Within rev-vdW-DF2, the band of the Si-N stretch of NH2 bonded to Si (mixed with the motion of the slab's own bonds; the higher in wavenumber of 2 such; 2 modes per cell) at the reacting site after the step N-H* + SiMe3(NMe2) → N-SiMe3* + HNMe2 on amorphous Si3N4 with 4.3 NH2 and 4.3 NH per nm² (1.2 nm² cell) (remark: not checked against measurements; one small patch, and a learned potential made the glass; the product may have lower forms) is found to have an infrared intensity per cell for polarization perpendicular to the surface of 31 km/mol.

The Ga–vacancy complex (Ga_Ge–V_O) in rutile germanium dioxide (charge 0, spin 1/2, about Cs symmetry, nucleus: O with 2 Ge at 1.86 to 1.88 Å and 1 Ga at 1.89 Å, 1.86 Å from the atom with the most spin) was studied in DD-PBE0 on HSE06 geometries (remark: this charge is never the stable one), where its isotropic hyperfine parameter a for ¹⁷O equals -130 MHz, its axial component of the ¹⁷O hyperfine tensor, (A∥ − A_iso)/2 equals -11.6 MHz, its ¹⁷O quadrupole coupling constant equals 8.12 MHz and its ∫(ρ↑ − ρ↓) dV over the atom's Voronoi cell equals 0.083 electrons.

An O atom (neighbours Ga at 1.86 Å (which has 4 O), Ga at 1.90 Å (5 O), Ga at 2.13 Å (5 O), Zn at 2.15 Å (3 O); 3.45 Å from the defect) at an O vacancy (charge 0; the missing O was bonded to 2 Ga and 1 Zn; nearest metals Zn at 1.6 Å, Ga at 1.7 Å, Ga at 1.7 Å, Ga at 3.2 Å and Ga at 3.7 Å) in amorphous oxide of Ga and Zn in the atomic ratio 5:1 was studied in LAK ΔSCF on r2SCAN geometries (remark: not checked against measurements; a learned potential made the glass), where its O 1s core-level binding energy shift relative to the O average in the defect-free film equals -0.29 eV.

A Ga atom (bonded to 5 O; to 4 O without the defect; 3.72 Å from the defect) at an O vacancy holding two H (charge 0; as two H on metals; the missing O was bonded to 1 Ga and 3 Zn; nearest metals Zn at 1.6 Å, Ga at 2.0 Å, Zn at 2.2 Å, Zn at 2.3 Å and Ga at 3.3 Å) in amorphous oxide of Ga and Zn in the atomic ratio 1:5 was studied in r2SCAN meta-GGA (remark: not checked against measurements; a learned potential made the glass; with the core hole its sign may differ), where its initial-state Ga 1s binding energy relative to the average for gallium in the defect-free film equals 0.28 eV and its initial-state Ga 1s core-level binding energy shift relative to the same atom in the defect-free structure equals 0.19 eV.

Within HISS, a near-interfacial H_i defect in the a-Al2O3/single-layer WSe2 heterostructure (0.4 Å deep on the ML WSe2 side of interface 2, +1 charge state bonded to 1 O, -1 charge state bonded to 1 Al) (remark: one site in one model; includes a wider rearrangement of the stack; not converged with the cell's size; its depth differs with its charge; the same calculation in HSE06 missed its lab check) is found to have an energy separation from the monolayer WSe2 VBM up to the (+1/-1) transition level of 1.69 eV.

a shorted capacitor of polar (Pca21) Hf0.5Zr0.5O2 (001) on Ti-ended TiN(111) and under Ta-ended TaN(111) (8 cation planes thick, ordered alloy, rock-salt TiN and rock-salt TaN strained to fit the film, abrupt single-domain model, polarization counted from cubic fluorite, polarized away from the top interface, planes counted from the interface that the polarization points away from) was studied in r2SCAN+rVV10 (remark: not checked against measurements; an electrode reconstructed; the film became distorted at an interface), where its average atoms-in-molecules (AIM) charge per cation in cation layer 1 equals 2.26 e, its average atoms-in-molecules (AIM) charge per cation in cation layer 2 equals 2.67 e, its average atoms-in-molecules (AIM) charge per cation in cation layer 3 equals 2.67 e, its average atoms-in-molecules (AIM) charge per cation in cation layer 4 equals 2.67 e, its average atoms-in-molecules (AIM) charge per cation in cation layer 5 equals 2.67 e and its average atoms-in-molecules (AIM) charge per cation in cation layer 6 equals 2.64 e.

Within rev-vdW-DF2, the reaction AlH(Me-amd)* → Al(Me-amd)* + H* on Al-terminated NiAl(100) (Me-amd: N,N'-dimethylacetamidinate) is found to have a transition-state Al–H bond length for the bond being broken of 3.01 Å, an abs(ν_imag) at the TS, rigid slab of 414 cm^-1, a q_ads(TS), net Bader charge of -2.64 e and a ΔZPE‡ (forward) of -0.06 eV.

A Zn atom (with a share of the trapped electrons; neighbours O at 1.97, 2.00 and 2.07 Å; nearest metal Zn at 2.51 Å; 1.81 Å from the defect) at an O vacancy (charge 0; the missing O was bonded to 4 Zn; nearest metals Zn at 1.6 Å, Zn at 1.8 Å, Zn at 1.8 Å, Zn at 2.2 Å and Zn at 2.7 Å) in amorphous In-Zn oxide (In:Zn = 1:5) was studied in HSE06 ΔSCF on r2SCAN geometries (remark: not checked against measurements; a learned potential made the glass; it may ionize in a larger cell), where its Zn 2p core-level binding energy shift relative to the Zn average in the defect-free film equals -0.19 eV.

Within rev-vdW-DF2, AlCl3* on Al/Sc-terminated Al3Sc(111) with Sc* preadsorbed at 10.3 nm⁻² (surface cell area 1.16 nm²) (remark: the program warned about an electronic state; an adsorbed state may be short-lived; it may split as it lands) is found to have a q_Bader(ads) of -2.06 e, a ΔΦ_ads of 0.59 eV and a highest harmonic vibrational frequency of the adsorbate of 325 cm^-1.

α-Ga2O3 (R-3c) doped with Nb on 6.25% of the Ga sites (2.6×10²¹ cm⁻³) (periodically doped with neutral impurities, r2SCAN cell parameters from before doping, excluding SOC) was studied in r2SCAN meta-GGA (remark: not checked against measurements; dopant states pin the Fermi level, so the carrier count is an estimate), where its band center of the lowest majority-spin Nb d-derived CB state above the valence-band maximum equals 4.03 eV, its low-energy edge of the first majority-spin niobium d level in the conduction band, referenced to the valence band top equals 3.97 eV, its top of the lowest majority-spin Nb d level in the conduction band above the valence band edge equals 4.08 eV, its occupation of the lowest conduction-band Nb d level in the majority spin channel equals 96 % and its localization on Nb of the lowest majority-spin Nb d level in the CB equals 79 %.

Within BEEF-vdW on rescaled rev-vdW-DF2 geometries, S in place of one Ti atom 4.2 Å below the Si-terminated C49-TiSi2(021) surface (axes a < c < b, S relaxes off the site) (remark: the same calculation in rev-vdW-DF2 missed its lab check on pure metals; the real surface would probably be partly covered by its own adatoms) is found to have a substitution energy of S for Ti (S referenced to gas-phase H2S minus H2, Ti to solid Ti) of 4.51 eV.

Within HSE06 hybrid DFT, the S–vacancy complex (S_N–V_N) in wurtzite aluminum nitride [P63mc, no. 186] (q = +1, S = 1/2, approximately C1 symmetry) is found to have a net unpaired spin on all aluminum atoms combined of 0.71 electrons, a net unpaired spin on all nitrogen atoms combined of 0.28 electrons and a net unpaired spin on all sulfur atoms combined of 0.01 electrons.

Within rev-vdW-DF2, F_ad on IrSi(011) (Si termination) (cell convention b < a < c, F, 1.3 nm⁻², minimum-energy site) is found to have a lowest of the three vibrational frequencies of F (host atoms fixed) of 111 cm^-1, a wavenumber ν̃ of the second highest of three localised fluorine vibrations in a static lattice of 130 cm^-1 and a F vib. freq. (fixed host, max. of 3 modes) of 620 cm^-1.

An H atom (neighbours Zn at 1.66 Å (which has 3 O), Ga at 1.71 Å (3 O); nearest O at 2.44 and 2.48 Å) at an O vacancy with one H 2.4 Å away (charge -1; as H on metal; the missing O was bonded to 3 In and 1 Ga; the metals nearest to the vacant site are Ga at 1.4 Å, In at 1.9 Å, In at 2.1 Å, In at 2.5 Å and Ga at 3.4 Å) in non-crystalline InGaZnO4 was studied in LAK on r2SCAN geometries (remark: such values missed their lab check, which had only other elements; a learned potential made the glass; it may ionize in a larger cell; metals trap two of the electrons, and in HSE06 such forms are almost never as stable as charge +1), where its C_Q (e²qQ/h) of ²H equals 0.090 MHz and its η (EFG) equals 0.05.

Within r2SCAN+rVV10, a shorted FeCAP made of (111)-oriented Pca21 ZrO2 and Ru(0001) electrodes (6 cation planes thick, hcp Ru strained to fit the film, abrupt single-domain model, polarization counted from cubic fluorite, with 1/2 O removed and 1/2 F added for each outermost cation at its top interface, polarized away from the top interface, at the interface that the polarization points away from) (remark: not checked against measurements) is found to have a number of contacts from film Zr to electrode Ru, normalized by interface area of 28.4 per nm², a d_min(Zr_film–Ru_electrode) of 2.91 Å and an average Zr(film)–Ru(electrode) bond length of 3.41 Å.

Within r2SCAN meta-GGA, zirconium carbide [Fm-3m, no. 225] ((110)[1-10] shear loading, all other σij = 0) (remark: past the first instability in r2SCAN) is found to have a volume strain εV under 35% applied shear strain of 14.0 %.

Within r2SCAN+rVV10, the band of the C-H stretch of CH bonded to two C and two Mo (4 modes per cell) at the reacting site after the step RuCp2 → Ru(C5H5)* + C5H5* on bare (110)-oriented Mo (cell area 1.1 nm²) (remark: the product may have lower forms) is found to have an average length of the stretching bonds of 1.087 Å and a longitudinal Cartesian force constant between the bonded atoms of 31.8 eV/Å².

Within rev-vdW-DF2, the reaction HCOOH* + O* → HCOO* + OH* on Ru(0001) precovered with 5.9 O per nm² (1.02 nm² cell) is found to have a transition-state O–H bond length for the bond being broken of 1.27 Å, a r(H···O) of the newly forming bond in the transition structure of 1.17 Å, an abs(ν_imag) at the TS, rigid slab of 696 cm^-1, a q_ads(TS), net Bader charge of -0.92 e and a ΔZPE‡ (forward) of -0.13 eV.

An O atom (bonded to 2 In and 2 Zn; 3.13 Å from the defect) at an O vacancy (charge 0; the missing O was bonded to 3 In and 1 Zn; nearest metals In at 2.0 Å, In at 2.1 Å, Zn at 2.5 Å, In at 2.7 Å and Zn at 2.9 Å) in amorphous 3:1:1 indium-gallium-zinc oxide was studied in r2SCAN meta-GGA (remark: such values missed their lab check; a learned potential made the glass; it may ionize in a larger cell), where its C_Q(¹⁷O) equals -2.37 MHz and its η (EFG) equals 0.65.

Within r2SCAN meta-GGA, chromium disilicide [P6222, no. 180] (C40 phase, under uniaxial tensile stress along [2-1-10]) is found to have a volume strain εV in tension at ε = 1% of 0.7 %, a volume strain εV in tension at ε = 2.5% of 1.7 %, a volume strain εV in tension at ε = 5% of 3.5 %, a volume strain εV in tension at ε = 7.5% of 5.3 %, a volume strain εV in tension at ε = 10% of 7.2 % and a volume strain εV in tension at ε = 12.5% of 9.1 %.

Within r2SCAN meta-GGA, Ir in solid solution in molybdenum disilicide [I4/mmm, no. 139] (chemical potentials bounded by the elemental phases or spontaneous vacancy formation, competing compounds not considered) (remark: not checked against measurements; may not be converged with the cell's size; this route is in doubt) is found to have an equilibrium interstitial diffusion activation energy Q in the Mo-rich limit, measured from its lowest-energy site of 6.42 eV and an equilibrium interstitial diffusion activation energy Q in the Si-rich limit, measured from its lowest-energy site of 7.83 eV.

Within rev-vdW-DF2, N2O* → N2* + O* on Ir(111) precovered with 7.8 CO/nm² (surface cell area 1.03 nm²) (remark: this method missed its lab check on clean surfaces' barriers) is found to have a reverse Ea relative to isolated adsorbed products of 2.05 eV, a TS energy vs. gas-phase reactant of -0.17 eV and a change in transition-state energy from the clean surface, with both energies relative to the gas of 0.36 eV.

Mo on Ta's site next to a vacancy of Ta in θ-TaN [P-6m2] (in the lowest form on its migration path) was studied in r2SCAN meta-GGA (remark: not checked against measurements), where its on-site magnetic moment of the solute equals 0.0 μ_B and its defect-induced magnetic moment change ΔM equals 0.6 μ_B.

The band of the bend of OH bonded to Si (the higher in wavenumber of 2 such; one mode per cell) at the reacting site after the step O-Ru(EtCp)* + N2H4 → O-Ru(NHNH2)* + EtCpH (earlier: Ru(EtCp)(dmpd) binds at O-H and loses dmpd as Hdmpd; dmpd = 2,4-dimethylpentadienyl) on SiO2(101) (α-cristobalite, 4.9 single silanols/nm²) (cell area 1.6 nm²) was studied in rev-vdW-DF2 (remark: such values missed their lab check in r2SCAN+rVV10; the product may have lower forms), where its ω_harm equals 1245 cm^-1.